| Compound | System | Method | Remark | Result |
|---|---|---|---|---|
| reaction H2* → 2 H* on Co/Si-terminated CoSi(100) precovered with 13.7 Si per nm² | 1.17 nm² cell | rev-vdW-DF2 | this method missed its lab check on clean surfaces' barriers | activation energy (E_a) relative to the adsorbed reactant state 0.63 eV; activation energy of the reverse reaction from the separately adsorbed products 1.55 eV; E_TS relative to the gas-phase reactant 0.57 eV |
| amorphous In-Ga-Zn-O (In:Ga:Zn = 1:3:2) | O atom (bonded to 1 In and 2 Ga; 2.90 Å from the defect) at an O vacancy (charge 0; the missing O was bonded to 1 In and 2 Zn; nearest metals Zn at 1.8 Å, In at 1.8 Å, Zn at 1.8 Å, In at 3.4 Å and In at 3.4 Å) | LAK on r2SCAN geometries | such values missed their lab check; a learned potential made the glass | ¹⁷O quadrupolar coupling constant C_Q 3.49 MHz |
| O vacancy holding one H in amorphous In-Mg oxide (In:Mg = 5:1) | mean over sites, Fermi level at the conduction band minimum, against ½O2 and ½H2 | DD-PBE0 | a learned potential made the glass; not checked against measurements; only 6 of 12 sites gave a value; some of its traps are shallow in r2SCAN, and may ionise in a larger cell | defect formation energy, q = -1 4.48 eV |
| inward hopping of H at the Mo (100) facet | the most weakly bound atom of an adsorbed layer of 10.1 H atoms/nm² (8 per cell), with the others left on the surface, from its most stable site on the surface to that up to 2.15 Å deep, no tunneling | rev-vdW-DF2 + harmonic transition-state theory | not checked against measurements; the saddle leads to a state with another adatom moved | log₁₀(k/s⁻¹) at 200 °C 1.9; log₁₀(k/s⁻¹) at 300 °C 3.8; log₁₀(k/s⁻¹) at 400 °C 5.3 |